crystal; space group; theory; remark; highest phonon wavenumber at q = 0 (without LO–TO splitting) [cm-1]
AuCdY2; No. 225; BLYP; without LO-TO splitting; 135
AgAuNa2S2; No. 187; HSE06; without LO-TO splitting; 225
Mn3O8SbZn2; No. 166; PET-OMat-S (machine-learned potential); "not the ground state; without LO-TO splitting"; 592
LaTi2B2; I4/mmm; MACE-MPA-0 (machine-learned potential); without LO-TO splitting; 395